Relaxed structures from a DFT study of the ligand transfer F* + SiHCl(CH3)2 → Cl* + SiHF(CH3)2, which hands Cl to a top Zn atom (originally bonded to 5 F) on ZnF2(110)

They can include metastable forms and reference structures, such as a clean host or a free molecule. Learned potentials proposed many of the starting structures, and made any amorphous part.

A slab (C2ClF96H7SiZn48), relaxed in r2SCAN+rVV10 with the first 40 atoms held:
155
Lattice="13.2354 0 0 6.6177 12.4841 0 0 0 27.5" pbc="T T F"
F 0.038 0 6
F 6.654 0 6
F 6.655 3.121 6
F 13.273 3.121 6
F 6.655 6.242 6
F 13.272 6.242 6
F 6.656 9.364 6
F 13.272 9.363 6
F 4.474 1.561 6.997
F 11.092 1.561 6.997
F 4.474 4.682 6.997
F 11.091 4.682 6.997
F 4.474 7.803 6.997
F 11.091 7.803 6.997
F 11.091 10.924 6.997
F 17.709 10.924 6.997
Zn 6.56 1.561 7.133
Zn 13.178 1.561 7.133
Zn 6.56 4.682 7.133
Zn 13.178 4.682 7.133
Zn 6.56 7.803 7.133
Zn 13.178 7.803 7.133
Zn 6.56 10.924 7.133
Zn 13.178 10.924 7.133
F 2.024 1.561 7.246
F 8.642 1.561 7.245
F 8.642 4.682 7.246
F 15.259 4.682 7.246
F 8.642 7.803 7.246
F 15.259 7.803 7.245
F 8.642 10.924 7.246
F 15.259 10.924 7.246
Zn 3.267 0 7.311
Zn 9.885 0 7.311
Zn 3.267 3.121 7.311
Zn 9.884 3.121 7.311
Zn 9.884 6.242 7.311
Zn 16.502 6.242 7.311
Zn 9.884 9.363 7.311
Zn 16.502 9.363 7.311
F 6.461 0.003 8.555
F 6.466 3.124 8.564
F 13.079 3.121 8.558
F 6.468 6.241 8.572
F 13.077 6.242 8.559
F 6.467 9.362 8.563
F 13.08 9.365 8.557
F 19.695 12.48 8.556
F 10.025 0.001 9.263
F 3.416 3.117 9.262
F 10.015 3.126 9.263
F 3.412 6.242 9.263
F 10.02 6.246 9.263
F 10.01 9.378 9.272
F 16.648 9.36 9.263
F 10.02 12.468 9.273
F 1.317 1.562 10.435
F 7.944 1.564 10.436
F 14.557 4.685 10.432
F 14.561 7.799 10.428
F 14.56 10.924 10.432
Zn 6.618 0.002 10.547
Zn 13.233 0.004 10.548
Zn 3.311 4.685 10.55
F 7.936 4.688 10.468
F 7.931 7.79 10.47
F 7.935 10.925 10.479
Zn 16.546 10.924 10.549
Zn 3.31 1.552 10.557
Zn 9.928 1.562 10.553
Zn 6.619 3.123 10.566
Zn 13.24 3.124 10.56
Zn 9.929 4.68 10.552
Zn 6.616 6.24 10.595
Zn 13.237 6.242 10.563
Zn 9.928 7.807 10.557
Zn 16.545 7.802 10.558
Zn 6.618 9.358 10.558
Zn 13.238 9.359 10.552
Zn 9.929 10.926 10.617
F 5.304 1.563 10.683
F 11.912 1.57 10.664
F 5.299 4.686 10.698
F 11.917 4.681 10.678
F 5.295 7.792 10.687
F 11.921 7.801 10.675
F 11.925 10.923 10.686
F 18.531 10.923 10.674
F 3.189 3.13 11.828
F 9.842 6.228 11.839
F 16.442 9.37 11.847
F 3.219 0.031 11.873
F 9.844 0 11.852
F 9.844 3.114 11.854
F 16.44 6.246 11.854
F 9.84 9.334 11.858
F 6.829 0.009 12.546
F 0.09 0.037 12.55
F 6.791 3.125 12.57
F 13.387 3.134 12.568
F 6.745 6.236 12.643
F 13.403 6.235 12.569
F 6.716 9.345 12.562
F 13.445 9.333 12.552
F 11.26 10.914 13.67
Zn 9.975 0 13.799
F 4.612 1.594 13.822
Zn 3.344 3.129 13.772
Zn 9.977 3.109 13.802
F 4.605 4.67 13.815
Zn 9.975 6.227 13.787
Zn 3.379 6.252 13.803
F 4.602 7.835 13.844
Zn 9.995 9.35 13.837
Zn 16.573 9.372 13.794
Zn 3.388 0 13.858
F 11.221 1.558 13.916
F 11.219 4.67 13.904
F 11.234 7.76 13.856
F 8.732 10.932 13.914
Zn 13.291 10.909 13.92
F 17.828 10.929 13.903
Zn 6.681 10.952 13.917
Zn 6.676 1.534 13.966
Zn 13.309 1.575 13.991
Zn 6.675 4.649 14.025
Zn 13.306 4.688 13.997
Zn 6.685 7.841 14.029
F 8.754 7.774 14.047
Zn 13.297 7.797 13.999
F 8.764 1.545 14.134
F 2.145 1.589 14.101
F 8.761 4.658 14.094
F 15.397 4.702 14.14
F 15.372 10.93 14.129
F 15.391 7.803 14.151
F 0.027 0.001 15.126
F 6.594 3.06 15.14
F 13.225 3.129 15.141
F 13.222 6.244 15.145
F 6.65 9.445 15.135
F 13.184 9.381 15.12
F 13.14 12.446 15.108
Cl 6.524 6.247 15.696
H 10.17 12.218 15.741
F 10.147 9.718 15.924
Si 10.108 11.115 16.785
H 7.671 11.113 16.905
H 12.514 11.089 17.126
C 8.484 11.182 17.63
C 11.646 11.171 17.781
H 8.372 12.121 18.176
H 8.389 10.357 18.34
H 11.717 12.113 18.328
H 11.665 10.35 18.501

A slab (C2ClF96H7SiZn48), relaxed in r2SCAN+rVV10 with the first 40 atoms held:
155
Lattice="13.2354 0 0 6.6177 12.4841 0 0 0 27.5" pbc="T T F"
F 0.038 0 6
F 6.654 0 6
F 6.655 3.121 6
F 13.273 3.121 6
F 6.655 6.242 6
F 13.272 6.242 6
F 6.656 9.364 6
F 13.272 9.363 6
F 4.474 1.561 6.997
F 11.092 1.561 6.997
F 4.474 4.682 6.997
F 11.091 4.682 6.997
F 4.474 7.803 6.997
F 11.091 7.803 6.997
F 11.091 10.924 6.997
F 17.709 10.924 6.997
Zn 6.56 1.561 7.133
Zn 13.178 1.561 7.133
Zn 6.56 4.682 7.133
Zn 13.178 4.682 7.133
Zn 6.56 7.803 7.133
Zn 13.178 7.803 7.133
Zn 6.56 10.924 7.133
Zn 13.178 10.924 7.133
F 2.024 1.561 7.246
F 8.642 1.561 7.245
F 8.642 4.682 7.246
F 15.259 4.682 7.246
F 8.642 7.803 7.246
F 15.259 7.803 7.245
F 8.642 10.924 7.246
F 15.259 10.924 7.246
Zn 3.267 0 7.311
Zn 9.885 0 7.311
Zn 3.267 3.121 7.311
Zn 9.884 3.121 7.311
Zn 9.884 6.242 7.311
Zn 16.502 6.242 7.311
Zn 9.884 9.363 7.311
Zn 16.502 9.363 7.311
F 6.46 0.003 8.557
F 6.465 3.125 8.562
F 13.075 3.122 8.557
F 6.469 6.244 8.57
F 13.077 6.242 8.557
F 6.466 9.359 8.564
F 13.078 9.363 8.558
F 19.694 12.481 8.558
F 10.031 0.002 9.262
F 3.421 3.126 9.26
F 10.022 3.128 9.262
F 3.416 6.241 9.264
F 10.018 6.258 9.271
F 10.013 9.352 9.275
F 16.654 9.36 9.262
F 10.029 12.47 9.261
F 1.321 1.563 10.419
F 7.943 1.56 10.433
F 14.562 4.681 10.425
F 14.562 7.801 10.428
F 7.938 10.922 10.448
F 14.563 10.926 10.423
Zn 3.311 1.559 10.535
F 7.935 4.688 10.46
F 7.936 7.795 10.487
Zn 0.003 0.002 10.555
Zn 6.62 0 10.556
Zn 9.931 1.561 10.552
Zn 6.622 3.12 10.56
Zn 13.24 3.122 10.557
Zn 3.313 4.683 10.559
Zn 9.931 4.688 10.552
Zn 6.62 6.24 10.585
Zn 13.24 6.241 10.554
Zn 9.931 7.808 10.606
Zn 16.548 7.802 10.556
Zn 6.619 9.363 10.56
Zn 13.241 9.364 10.556
Zn 9.93 10.91 10.578
Zn 16.547 10.925 10.551
F 5.301 1.562 10.68
F 11.918 1.565 10.677
F 5.3 4.684 10.696
F 11.922 4.681 10.681
F 5.3 7.795 10.695
F 11.925 7.801 10.689
F 11.922 10.922 10.679
F 18.533 10.926 10.678
F 3.205 0.018 11.828
F 3.193 3.117 11.838
F 9.836 3.115 11.839
F 16.439 9.368 11.843
F 9.84 6.218 11.86
F 16.439 6.244 11.852
F 9.843 9.373 11.885
F 16.455 12.483 11.851
F 0.141 0.022 12.558
F 6.787 3.111 12.562
F 13.41 3.125 12.563
F 6.739 6.228 12.631
F 13.434 6.226 12.557
F 6.74 9.375 12.564
F 13.444 9.363 12.554
F 13.423 12.482 12.554
Zn 3.366 0.012 13.777
Zn 3.346 3.12 13.787
Zn 9.978 3.107 13.787
F 4.606 4.659 13.801
Zn 3.386 6.246 13.8
Zn 9.998 6.231 13.824
F 4.606 7.832 13.817
F 11.249 7.779 13.76
Zn 16.576 9.369 13.792
F 11.246 10.965 13.795
Zn 16.6 12.478 13.801
F 4.604 1.568 13.857
F 11.226 1.558 13.878
F 11.231 4.653 13.873
Zn 10.005 9.376 13.877
F 17.837 10.922 13.889
Zn 6.686 1.529 13.971
Zn 13.304 1.572 13.993
Zn 6.678 4.639 14.001
Zn 13.314 4.681 13.98
Zn 6.685 7.839 13.981
F 8.747 7.787 14.004
Zn 13.306 7.797 13.951
Zn 13.292 10.91 13.989
Zn 6.695 10.954 13.971
F 8.776 1.546 14.124
F 2.15 1.57 14.126
F 8.759 4.652 14.077
F 15.396 7.792 14.147
F 15.381 10.921 14.133
F 8.761 10.971 14.054
F 15.402 4.698 14.152
F 13.201 0.016 15.134
F 6.598 3.067 15.129
F 13.226 3.132 15.133
F 13.181 6.247 15.122
F 13.184 9.338 15.117
F 6.641 9.408 15.135
F 13.215 12.466 15.129
Cl 6.499 6.246 15.673
H 9.279 6.308 16.036
H 11.114 6.466 15.996
F 10.185 9.331 15.954
C 10.192 6.58 16.581
Si 10.042 8.306 17.245
H 7.626 8.641 17.243
H 10.269 5.861 17.401
C 8.41 8.686 18.002
H 11.199 8.646 18.097
H 8.401 9.683 18.443
H 8.17 7.963 18.785
